Computed values

formula  space group  method  result
GaBNP  P3m1, no. 156  DFT-PBE  c33 414.3 GPa; c44 88.15 GPa; Poisson's ratio from the Hill-averaged bulk and shear moduli 0.195; H_V (empirical estimate) 17.90 GPa; speed of sound (longitudinal, polycrystalline) 8.517 km s⁻¹; transverse acoustic velocity v_T in polycrystalline form 5.244 km s⁻¹
boron nitride  P-6m2, no. 187  rev-vdW-DF2  c33 36.48 GPa; c44 6.20 GPa
Ruddlesden-Popper Ba2ZrO4  -  DFT-PBE  c33 181.4 GPa; c44 45.69 GPa
Lu2InGaO6  R3, no. 146  DFT-PBEsol  c33 219.0 GPa; c44 66.42 GPa; Poisson's ratio from the Hill-averaged bulk and shear moduli 0.322; speed of sound (longitudinal, polycrystalline) 5.558 km s⁻¹; transverse acoustic velocity v_T in polycrystalline form 2.845 km s⁻¹; Debye temperature from elastic constants 410.4 K
ordered Sn0.2Si0.8C  I-4m2, no. 119  DFT-PBE  c33 332.1 GPa; c44 189.7 GPa; Poisson's ratio from the Hill-averaged bulk and shear moduli 0.183; H_V (empirical estimate) 23.25 GPa; speed of sound (longitudinal, polycrystalline) 9.729 km s⁻¹; transverse acoustic velocity v_T in polycrystalline form 6.061 km s⁻¹
2H-WSSe  P63mc  PBE+D3(BJ)  c33 69.71 GPa; c44 23.09 GPa; Poisson's ratio from the Hill-averaged bulk and shear moduli 0.195
ordered Ga0.5In0.5N  R-3m, no. 166  DFT-PBE  c33 381.1 GPa; c44 95.57 GPa; Poisson's ratio from the Hill-averaged bulk and shear moduli 0.356; speed of sound (longitudinal, polycrystalline) 5.727 km s⁻¹; transverse acoustic velocity v_T in polycrystalline form 2.704 km s⁻¹; Debye temperature from elastic constants 402.6 K
InBP2  P-4m2, no. 115  DFT-PBE  c33 190.7 GPa; c44 66.06 GPa; Poisson's ratio from the Hill-averaged bulk and shear moduli 0.251; H_V (empirical estimate) 8.279 GPa; speed of sound (longitudinal, polycrystalline) 6.199 km s⁻¹; transverse acoustic velocity v_T in polycrystalline form 3.576 km s⁻¹
ordered GaP0.5As0.5  P3m1, no. 156  DFT (LDA)  c33 181.2 GPa; c44 40.50 GPa; Poisson's ratio from the Hill-averaged bulk and shear moduli 0.244; H_V (empirical estimate) 7.571 GPa; speed of sound (longitudinal, polycrystalline) 5.511 km s⁻¹; transverse acoustic velocity v_T in polycrystalline form 3.209 km s⁻¹
tungsten trisulfide  P6/mmm, no. 191  DFT-PBE  c33 204.2 GPa; c44 20.11 GPa; Poisson's ratio from the Hill-averaged bulk and shear moduli 0.264; speed of sound (longitudinal, polycrystalline) 5.589 km s⁻¹; transverse acoustic velocity v_T in polycrystalline form 3.165 km s⁻¹; Debye temperature from elastic constants 345.5 K
MgZnPF  P-6m2  PBE+D3  c33 165.7 GPa; c44 26.19 GPa
calcite-type aluminum orthoborate  -  DFT-PBE  c33 315.6 GPa; c44 103.8 GPa; Poisson's ratio from the Hill-averaged bulk and shear moduli 0.228; speed of sound (longitudinal, polycrystalline) 10.46 km s⁻¹; transverse acoustic velocity v_T in polycrystalline form 6.205 km s⁻¹; Debye temperature from elastic constants 1016 K